First-principles data

Formula & Symmetry & Method & Largest clamped Pockels coefficient r [pm/V] & Clamped n³r in the best direction [pm/V] & Largest clamped n³r over the permittivity along the field [pm/V] \\
\hline
SrZnOSe & P63mc & at 0 K, r²SCAN & 2.92 & 24.5 & 2.62 \\